Task: estimate the GFN1-xTB (tight binding) result for trigonal SnGe₈Si₃ (P3m1).
Answer: calculated energy gap 0.0 eV

Task: estimate the DD-r2SCANH result for AlAs (under biaxial strain of -1% in the (111) plane).
Answer: calculated energy gap 2.2 eV
As measured, unstrained AlAs (zinc blende, F-43m) has a band gap of 2.2 eV (300 K).